Simulation summary

crystal	case	method	remark	activation barrier (from the adsorbed state) [eV]	overall barrier (largest rise from any state to a later one, desorption included) [eV]
SiO₂(101) (α-cristobalite) with 4.9 F nm⁻²	ligand transfer F* + Al(CH3)2(OCH3) → OCH3* + AlF(CH3)2, which hands OCH3 to a top Si atom (originally bonded to 3 O and 1 F), lateral cell area of 1.63 nm²	ωB97M-V//r2SCAN+rVV10 with a CCSD(T) cluster correction	r2SCAN+rVV10 missed its lab check on barriers; no saddle was found	0.87	0.87